Computed values

Ca2La2PdPt2 (C2/m) was studied in r2SCAN meta-GGA, where its C_abs/V of a small sphere in water (400–700 nm) equals 25 μm²/μm³ and its C_abs/V of a small sphere in water (700–1350 nm) equals 8.6 μm²/μm³.
Within r2SCAN meta-GGA, Ca2Ga4Ir5 (#69) is found to have a C_abs/V of a small sphere in water (400–700 nm) of 21 μm²/μm³ and a C_abs/V of a small sphere in water (700–1350 nm) of 4.8 μm²/μm³.
Ag2Mg3Sr (#12) was studied in r2SCAN meta-GGA, where its C_abs/V of a small sphere in water (400–700 nm) equals 25 μm²/μm³ and its C_abs/V of a small sphere in water (700–1350 nm) equals 2.2 μm²/μm³.
Ni5Zn (#65) was studied in r2SCAN meta-GGA, where its C_abs/V of a small sphere in water (400–700 nm) equals 17 μm²/μm³ and its C_abs/V of a small sphere in water (700–1350 nm) equals 3.4 μm²/μm³.